| Compound | Symmetry | Functional | Bulk modulus B [GPa] |
|---|---|---|---|
| PbSb2O6 | C2/m | r²SCAN | 93 |
| LaSr | P4/nmm | MACE-MPA-0 (machine-learned potential) | 21 |
| Zn2AgLa | R3m | MACE-MPA-0 (machine-learned potential) | 58 |
| Sn4Ga2Pt2SrBa | Amm2 | PET-OMat-S (machine-learned potential) | 59 |
| RuPtZr2Si2 | Pmn21 | PBEsol | 201 |
| Zr2Zn3Cs2S8 | P-1 | MACE-MPA-0+D3(BJ) (machine-learned potential) | 28 |
| PbAg2Te3 | Imm2 | PBEsol | 43 |
| TaW2MoP4 | Pmm2 | PBEsol | 242 |